InGaZnO4 (amorphous, quench rate = 3 K/ps), O atom (bonded to 1 In and 2 Zn; 3.72 Å from the defect) at interstitial H (charge -1; as a hydroxyl; nearest metals Zn at 2.2 Å, In at 2.6 Å, Ga at 2.6 Å, In at 2.7 Å and In at 2.8 Å)
functional: DFT (r2SCAN)
remark: such values missed their lab check; a learned potential made the glass; metals trap two of the electrons, and in HSE06 such forms are almost never as stable as charge +1; includes a lasting rearrangement of the glass
C_Q (e²qQ/h) of ¹⁷O: -4.61 MHz
electric-field-gradient (EFG) asymmetry η: 0.86